Compound & Space group & Case & Functional & Remark & Result \\
\hline
Cu2MgIn2S5 & Cm & - & r²SCAN + spin-orbit coupling & The undoped crystal's own electrons and holes change the coefficient by 10 μV/K or more up to 10¹⁹ per cm³ at 600 K and up to 10¹⁹ at 900 K, and the second set's often at heavier doping and lower temperature too. Those values, of which some even have their sign reversed, hang on the gap, and on giving electrons and holes the same relaxation time. r2SCAN usually makes a gap too narrow. HSE06 gives these bands a gap of 1.26 eV & Seebeck coefficient α without doping (third most conductive axis, T = 300 K) -720 uV/K; Seebeck coefficient α without doping (third most conductive axis, T = 600 K) -393 uV/K; Seebeck coefficient α without doping (third most conductive axis, T = 900 K) -287 uV/K \\
RhF3 & R-3c & at 600 K & r²SCAN & - & cubic anharmonic force as a percentage of the harmonic force at classical thermal displacements 23; % of heat-carrying phonon scattering from 4ph processes 18; tunnelling contribution as a percentage of thermal conductivity 5 \\
ZnBeSe2 & I-42d & absolute temperature 600 K & r²SCAN & - & 50% quantile of the κL-weighted phonon frequency distribution for a 100 nm grain size 65 cm-1; 90% quantile of the κL-weighted phonon frequency distribution for a 100 nm grain size 167 cm-1 \\
ZnTiTeO6 & P-31c & - & r²SCAN & - & electronic contribution to the dielectric constant 4.71; lattice contribution to the static dielectric constant 17.4; refractive index 2.17; optical anisotropy Δn 0.324; below-gap reflectance 0.136; electronic contribution to the polarizability 13.2 Å³ per formula unit \\
Sr4RuO6 & R-3c & - & r²SCAN & - & mean vibrational wavenumber of the Sr sublattice 146 cm-1; mean vibrational wavenumber of the Ru sublattice 248 cm-1; mean vibrational wavenumber of the O sublattice 365 cm-1 \\
AgCu2PSe4 & I-42m & absolute temperature 300 K & r²SCAN & - & cubic anharmonic force as a percentage of the harmonic force at classical thermal displacements 24; % of heat-carrying phonon scattering from 4ph processes 29; tunnelling contribution as a percentage of thermal conductivity 24 \\
Sc2(SeO3)3·3H2O & R3c & - & r²SCAN & - & maximum polar LO phonon wavenumber 3654 cm-1 \\
Ba2MgP2 & Ibam & absolute temperature 600 K & r²SCAN+rVV10 & - & lattice thermal conductivity 1.1 W m-1 K-1; lattice thermal conductivity without isotope scattering 1.1 W m-1 K-1; lattice thermal conductivity of a polycrystal with 100 nm grains 0.92 W m-1 K-1; thermal diffusivity due to phonons 0.81 mm²/s; volumetric heat capacity at constant volume 1.37 MJ/(m³ K); Cv-weighted anharmonic phonon linewidth as % of frequency 5.6 \\
EuI2 & Pbca & - & r²SCAN+rVV10 & - & specific isochoric heat capacity cv at T = 298 K 0.182 J/g·K \\
Sr5Sn2P6 & Pbam & - & r²SCAN + spin-orbit coupling & The undoped crystal's own electrons and holes change the coefficient by 10 μV/K or more up to 10¹⁸ per cm³ at 600 K and up to 10¹⁹ at 900 K, and the second set's often at heavier doping and lower temperature too. Those values, of which some even have their sign reversed, hang on the gap, and on giving electrons and holes the same relaxation time. r2SCAN usually makes a gap too narrow. HSE06 gives these bands a gap of 1.02 eV & electrical conductivity per relaxation time σ/τ of the undoped material at 600 K 0.0097 ×10¹⁸ per Ω m s; electrical conductivity per relaxation time σ/τ of the undoped material at 900 K 0.15 ×10¹⁸ per Ω m s \\
CuCr4GeS8 & F-43m & absolute temperature 600 K & r²SCAN & - & cubic anharmonic force as a percentage of the harmonic force at classical thermal displacements 23; % of heat-carrying phonon scattering from 4ph processes 9; tunnelling contribution as a percentage of thermal conductivity 8 \\
Ca2Mg(CO3)3 & P31c & - & r²SCAN & - & specific isochoric heat capacity cv at T = 298 K 0.819 J/g·K \\
SrCaZn2F8 & I-4 & - & r²SCAN & - & mean vibrational wavenumber of the Sr sublattice 155 cm-1; mean vibrational wavenumber of the Ca sublattice 223 cm-1; mean vibrational wavenumber of the Zn sublattice 183 cm-1; mean vibrational wavenumber of the F sublattice 272 cm-1 \\
MgAlON & Pca21 & conduction electrons & HSE06 + spin-orbit coupling & - & Seebeck coefficient S at T = 600 K and doping concentration 1e+18 cm⁻³ -442 uV/K; Seebeck coefficient S at T = 600 K and doping concentration 1e+19 cm⁻³ -249 uV/K; Seebeck coefficient S at T = 600 K and doping concentration 1e+20 cm⁻³ -90 uV/K \\
Ca3InP3 & Pnma & hole transport & r²SCAN + spin-orbit coupling & - & Seebeck coefficient S at T = 900 K and doping concentration 1e+18 cm⁻³ 637 uV/K; Seebeck coefficient S at T = 900 K and doping concentration 1e+19 cm⁻³ 441 uV/K; Seebeck coefficient S at T = 900 K and doping concentration 1e+20 cm⁻³ 251 uV/K; Seebeck coefficient S at T = 900 K and doping concentration 1e+21 cm⁻³ 102 uV/K \\
Ca3P2 & C2/m & conduction electrons & HSE06 + spin-orbit coupling & - & Seebeck coefficient S at T = 900 K and doping concentration 1e+18 cm⁻³ -770 uV/K; Seebeck coefficient S at T = 900 K and doping concentration 1e+19 cm⁻³ -572 uV/K; Seebeck coefficient S at T = 900 K and doping concentration 1e+20 cm⁻³ -374 uV/K; Seebeck coefficient S at T = 900 K and doping concentration 1e+21 cm⁻³ -179 uV/K \\
FeAs3O9 & Cc & absolute temperature 600 K & r²SCAN+U & - & 50% quantile of the κL-weighted phonon frequency distribution for a 100 nm grain size 44 cm-1; 90% quantile of the κL-weighted phonon frequency distribution for a 100 nm grain size 192 cm-1 \\
C4H7InO5 & Cmcm & - & r²SCAN and r²SCAN+rVV10 & has imaginary modes & electronic contribution to the dielectric constant 2.43; refractive index 1.56; optical anisotropy Δn 0.093; below-gap reflectance 0.048; electronic contribution to the polarizability 13.3 Å³ per formula unit; maximum polar LO phonon wavenumber 3845 cm-1 \\
Ca2BiO2(AsO4) & Cmc21 & - & r²SCAN & signs depend on the cell's orientation & piezoelectric charge constant (d15) -1.8 pC/N; piezoelectric charge constant (d24) -5.2 pC/N; piezoelectric charge constant (d31) -0.1 pC/N; piezoelectric charge constant (d32) 7.1 pC/N; piezoelectric charge constant (d33) -2.4 pC/N \\
Ca3IrO6 & P21/c & absolute temperature 300 K & r²SCAN & - & median mean free path of heat-carrying phonons 24 nm; median vg (heat carriers) 3.1 km/s; median τph (heat carriers) 6.5 ps \\
CaSiAs2 & I-42d & - & r²SCAN & - & nearest-neighbour Si–As distance 2.34 Å; nearest-neighbour Ca–As distance 2.97 Å \\
Na2Sb4O7 & C2/c & - & r²SCAN & - & r.m.s. amplitude of vibration of sodium parallel to the a axis at 298 K 0.174 Å; rms vibrational amplitude of Na in the b direction at 298 K 0.153 Å; Na c-axis RMS displacement at 298 K 0.117 Å; r.m.s. amplitude of vibration of antimony parallel to the a axis at 298 K 0.118 Å; rms vibrational amplitude of Sb in the b direction at 298 K 0.113 Å; Sb c-axis RMS displacement at 298 K 0.107 Å \\
ThNBr & P4/nmm & absolute temperature 300 K & r²SCAN+rVV10 & - & lattice thermal conductivity 8.0 W m-1 K-1; lattice thermal conductivity without isotope scattering 8.1 W m-1 K-1; lattice thermal conductivity of a polycrystal with 100 nm grains 6.1 W m-1 K-1; thermal diffusivity due to phonons 4.7 mm²/s; volumetric heat capacity at constant volume 1.69 MJ/(m³ K); Cv-weighted anharmonic phonon linewidth as % of frequency 0.92 \\
Co & P4132 & - & r²SCAN & - & root-mean-square displacement of Co along one axis at 298 K 0.084 Å \\